Ta3WSe8 in No. 8, neutral vacancy on the Se sublattice (site 8 of 8), simulation box of 36 atoms by rVV10 => DOS within ~0.4 eV of EF 0.384 states/eV per atom